## reaction Mo((CH3)3CNH)(NH)* → Mo((CH3)3CNH)N* + H* on Mo/N-terminated β-Mo2N(001)
optB88-vdW//rev-vdW-DF2 results
remark: this method puts whole depositions too far uphill
reaction energy with each species adsorbed separately: 0.23 eV

## reaction Co(iPr-amd)2(g) + Al(C2H5)3(g) → CoAl(s) + 2 CH3CN(g) + 8 C2H4(g) + 2 HCN(g) + 9/2 H2(g), iPr-amd: N,N'-diisopropylacetamidinate
optB88-vdW//rev-vdW-DF2 results
remark: this method missed its lab check, putting depositions too far uphill
electronic energy of reaction: 11.01 eV
thermodynamic driving force as ΔG of reaction at 200 °C, each gas at 1 bar: -1.07 eV
thermodynamic driving force as ΔG of reaction at 300 °C, each gas at 1 bar: -3.21 eV
thermodynamic driving force as ΔG of reaction at 400 °C, each gas at 1 bar: -5.33 eV

## loss of one F atom from adsorbed Al(C2H5)2F to the surface, forming Al(C2H5)2* and F*, on Al-terminated Al3Ta(110)
rev-vdW-DF2 results
remark: this method puts whole depositions too far uphill
reaction energy with each species adsorbed separately: 0.65 eV

## (101) face of alpha-cristobalite SiO2 with 2.4 O-bound trimethylsilyl groups and 2.4 OH groups per square nanometre, O atom (in C3H6O2; bonded to H and C) of reacted EtCOOH (turned into C4H9O2 (with CH3 from the slab, on Si)), areal coverage of 0.61 per square nanometer
HSE06 ΔSCF on r2SCAN+rVV10 geometries results
remark: not checked against measurements; one of several forms of this termination; other products may be lower
core-level O 1s binding-energy shift (relative to O bonded to H and C in gaseous EtCOOH): -2.40 eV